Calculated properties

- monoclinic potassium tetratitanate(100) (C2/m): r²SCAN+rVV10 E_surf 0.5 J m⁻²